Calculated properties

With r²SCAN, we obtain for InAlGa2Sb4 (space group #38) a hole conductivity effective mass (directional harmonic mean) of 0.079 m_0. With MACE-MPA-0 (machine-learned potential), we obtain for CoB (space group #62) (+1.6% biaxial (001) strain at constant perpendicular cell length) a total energy per atom referenced to zero strain of 7.682 meV atom⁻¹ and an average in-plane stress (tensile positive) of 9.606 GPa. Calculations on YNi2Si2 (space group #139) ((110) biaxial strain, ε = -2%) with r²SCAN (remark: without LO-TO splitting) yield a highest Γ-point phonon frequency of 414 cm^-1. With PBEsol, we obtain for TaW3N4 (space group #38) a K_0 of 393 GPa. With DD-PBE0, we obtain for PbTi2SnO6 (space group #38) (+3.6% biaxial (001) strain at constant perpendicular cell length) a calculated energy gap of 2.74 eV. Calculations on NbRuPtPd (space group #47) with r²SCAN yield a theoretical density of 13.67 g/cm³, a mean nearest-neighbor separation of 2.726 Å, a cell parameter a of 3.831 Å, a b of 3.879 Å, a unit-cell parameter c of 4.049 Å and a mean bond length between the Nb site and its 12 nearest neighbours of 2.772 Å. Calculations on Mg4AuAl (space group #97) with HSE06 yield a volume per atom of 20.5 Å3/atom. With HSE06+BSE, we obtain for BaCa3S4 (space group #65) (applied [001]–[100] shear of +1.5%) an index of refraction at 589 nm (excitons included) of 2.422. With r²SCAN, we obtain for InAl4PAs4 (space group R3m) a volume per atom of 23.4 Å3/atom. Calculations on LaYGaIn (space group #216) with HSE06 yield a K_0 of 57 GPa. Calculations on Y2LuAuZn2 (space group #164) with HSE06 yield a calculated energy gap of 0.00 eV. With rev-vdW-DF2, we obtain for Ti3C2Ta (space group P63/mmc) a calculated energy gap of 0.00 eV. Calculations on WV2S5Te (space group Cm) (on the lattice of WMo2S5Te) with rVV10 yield a net magnetization of 0.12 Bohr magnetons per atom. With HSE06, we obtain for Nb4CuSn (space group #97) (in the unit cell of Nb4CuGa) a calculated energy gap of 0.00 eV. Calculations on Rb4PbP2 (space group #166) with MACE-MPA-0 (machine-learned potential) yield a modulus of rigidity (Hill average) of 4.97 GPa, a Young's modulus (Voigt–Reuss–Hill average) of 12.92 GPa, a second-order elastic constant C11 of 17.06 GPa, a second-order elastic constant C12 of 6.64 GPa, a second-order elastic constant C13 of 7.19 GPa and a second-order elastic constant C33 of 21.89 GPa. With PBEsol, we obtain for K2CaPbBr6 (space group R3) a K_0 of 21 GPa. With vdW-DF2, we obtain for ZnCdO2 (space group #123) (+1.2% uniaxial deformation along [001]) an electronic density of states near the Fermi level (within about 0.2 eV) of 0.147 states/eV per atom, a total energy per atom referenced to zero strain of 0.316 meV atom⁻¹ and a uniaxial stress (+ tensile, − compressive) of 1.044 GPa. Calculations on Ba3PtAu2Sb3 (space group #155) with SCAN+rVV10 yield a volume per atom of 30.0 Å3/atom. Calculations on YC8 (space group #191) with N12-SX yield an electronic density of states near the Fermi level (within about 0.2 eV) of 0.133 states/eV per atom. Calculations on Na4Be4AsP3 (space group #44) with HSE06 yield a formation energy per atom of -0.53 eV per atom. Calculations on Sc2Mn2Al (space group #71) with PBEsol+DMFT yield a maximum PM-phase persistent d-shell moment of 0.827 μ_B, a largest instantaneous d-shell magnetic moment of 2.145 μ_B and a quasiparticle mass enhancement of 1.669. Calculations on TiAg4Al (space group #65) with r²SCAN+SOC yield a volume per atom of 16.5 Å3/atom. With PBE0, we obtain for Rb2TiF4Cl2 (space group #12) a volume per atom of 22.3 Å3/atom. With r²SCAN, we obtain for BeAg2SnTe4 (space group I-42m) a cell parameter a of 6.087 Å, a unit-cell parameter c of 13.10 Å, a theoretical density of 5.841 g/cm³, a mean nearest-neighbor separation of 2.598 Å, a distance from silver to the closest atom in its first coordination shell of 2.770 Å and a longest Ag–neighbour distance in the first coordination sphere of 2.770 Å. Calculations on VPdNi (space group P-6m2) with HSE06 yield a calculated energy gap of 0.00 eV. With r²SCAN, we obtain for BaPt4Ga (space group #216) a minimum optical phonon frequency ω_min at the Γ point (imaginary modes negative) of -38.76 cm^-1. With SCAN, we obtain for ScPdAg (space group #194) an electronic density of states near the Fermi level (within about 0.2 eV) of 0.598 states/eV per atom. Calculations on In2Al2SbAs3 (space group P-4m2) (+0.75% uniaxial strain along [001]) with r²SCAN+SOC yield a total energy per atom referenced to zero strain of 0.270 meV atom⁻¹ and a uniaxial stress (+ tensile, − compressive) of 0.434 GPa. With HSE06, we obtain for Ca2Mg3Pd2 (space group C2/m) (+2% biaxial strain in the (001) plane, other dimensions held) an electronic density of states near the Fermi level (within about 0.2 eV) of 0.413 states/eV per atom, a total energy per atom referenced to zero strain of 5.571 meV atom⁻¹ and an average in-plane stress (tensile positive) of 1.865 GPa. With MACE-MPA-0 (machine-learned potential), we obtain for Pb3Sn2Se5 (space group #166) a volume per atom of 29.1 Å3/atom. Calculations on TaWN2 (space group #174) with r²SCAN yield a volume per atom of 11.2 Å3/atom. Calculations on HgYOSe (space group #5) with LDA yield a hole conductivity effective mass (directional harmonic mean) of 0.726 m_0.